First-principles data

According to DD-r²SCAN, Ni on La's site in hexagonal La2O3 (P-3m1) (net spin 3 μB at charge 0 and 2 μB at charge -1) (remark: such values missed their lab check) has an E(q = 0, R_eq of q = -1) − E(q = 0, R_eq of q = 0) of 1.38 eV, an electron–phonon coupling strength (Huang–Rhys factor) in charge state 0, from the geometry of charge state -1 of 29, an effective vibrational energy ħΩ of the charge 0 state along the 0/-1 configuration coordinate of 44 meV, an E(q = -1, R_eq of q = 0) − E(q = -1, R_eq of q = -1) of 1.42 eV, an electron–phonon coupling strength (Huang–Rhys factor) in charge state -1, from the geometry of charge state 0 of 33 and an effective vibrational energy ħΩ of the charge -1 state along the 0/-1 configuration coordinate of 39 meV. According to HISS, C on O's site in monoclinic ZrO2 (P21/c) (on the O site with 3 Zr neighbours at a mean 2.09 Å, net spin 1 μB at charge +1 and 0 μB at charge 0, in a metastable form at charge 0) (remark: one charge is never the lowest (negative U); such values missed their lab check) has an E(q = +1, R_eq of q = 0) − E(q = +1, R_eq of q = +1) of 1.15 eV, an electron–phonon coupling strength (Huang–Rhys factor) in charge state +1, from the geometry of charge state 0 of 22, an effective vibrational energy ħΩ of the charge +1 state along the +1/0 configuration coordinate of 46 meV, an E(q = 0, R_eq of q = +1) − E(q = 0, R_eq of q = 0) of 1.10 eV, an electron–phonon coupling strength (Huang–Rhys factor) in charge state 0, from the geometry of charge state +1 of 21 and an effective vibrational energy ħΩ of the charge 0 state along the +1/0 configuration coordinate of 45 meV. At the HISS level, a substitutional Ag dopant in diamond (C) (N↑ − N↓ equivalent to 2 μB at q = +1 and 3 μB at q = 0) (remark: the spin is unsure; such values missed their lab check) shows an E(q = +1, R_eq of q = 0) − E(q = +1, R_eq of q = +1) of 0.18 eV, an electron–phonon coupling strength (Huang–Rhys factor) in charge state +1, from the geometry of charge state 0 of 4.9, an effective vibrational energy ħΩ of the charge +1 state along the +1/0 configuration coordinate of 36 meV, an E(q = 0, R_eq of q = +1) − E(q = 0, R_eq of q = 0) of 0.16 eV, an electron–phonon coupling strength (Huang–Rhys factor) in charge state 0, from the geometry of charge state +1 of 4.8 and an effective vibrational energy ħΩ of the charge 0 state along the +1/0 configuration coordinate of 33 meV. According to HSE06, a defect pair of a C monovacancy and a F atom occupying a C lattice site in 4H-SiC (kk configuration on C sites, total magnetic moment 0 μ_B for q = +3 and 1 μ_B for q = +2, metastable configuration for q = +3) (remark: such values missed their lab check) has an E(q = +3, R_eq of q = +2) − E(q = +3, R_eq of q = +3) of 0.55 eV, an electron–phonon coupling strength (Huang–Rhys factor) in charge state +3, from the geometry of charge state +2 of 12, an effective vibrational energy ħΩ of the charge +3 state along the +3/+2 configuration coordinate of 40 meV, an E(q = +2, R_eq of q = +3) − E(q = +2, R_eq of q = +2) of 0.58 eV, an electron–phonon coupling strength (Huang–Rhys factor) in charge state +2, from the geometry of charge state +3 of 12 and an effective vibrational energy ħΩ of the charge +2 state along the +3/+2 configuration coordinate of 44 meV. According to r²SCAN, a defect pair of H at an interstitial site and a Sn atom occupying a Hf lattice site in baddeleyite-type HfO2 (N↑ − N↓ equivalent to 0 μB at q = +1 and 1 μB at q = 0) (remark: one charge is never the lowest (negative U); such values missed their lab check) has an E(q = +1, R_eq of q = 0) − E(q = +1, R_eq of q = +1) of 1.24 eV, an electron–phonon coupling strength (Huang–Rhys factor) in charge state +1, from the geometry of charge state 0 of 23, an effective vibrational energy ħΩ of the charge +1 state along the +1/0 configuration coordinate of 49 meV and an effective vibrational energy ħΩ of the charge 0 state along the +1/0 configuration coordinate of 40 meV. At the DD-RSH-CAM level, Cr on Ge's site in zinc-blende GeSi (F-43m) (remark: unreliable, as a larger cell changes the relaxation energy greatly; this method missed its lab check on levels) shows a Franck–Condon relaxation energy on hole trapping by the -1 charge state of 0.22 eV. At the HSE06 level, H at an interstitial site in cubic AlAs (N↑ − N↓ equivalent to 0 μB at q = +1 and 1 μB at q = 0) (remark: one charge is never the lowest (negative U); from an extrapolated curve; such values missed their lab check) shows an E(q = 0, R_eq of q = +1) − E(q = 0, R_eq of q = 0) of 0.89 eV. At the r²SCAN level, a Pt atom occupying a Mg lattice site in periclase (MgO) (N↑ − N↓ equivalent to 2 μB at q = 0 and 1 μB at q = -1) (remark: such values missed their lab check) shows an E(q = 0, R_eq of q = -1) − E(q = 0, R_eq of q = 0) of 1.45 eV, an electron–phonon coupling strength (Huang–Rhys factor) in charge state 0, from the geometry of charge state -1 of 26, an effective vibrational energy ħΩ of the charge 0 state along the 0/-1 configuration coordinate of 48 meV, an E(q = -1, R_eq of q = 0) − E(q = -1, R_eq of q = -1) of 1.45 eV, an electron–phonon coupling strength (Huang–Rhys factor) in charge state -1, from the geometry of charge state 0 of 26 and an effective vibrational energy ħΩ of the charge -1 state along the 0/-1 configuration coordinate of 49 meV.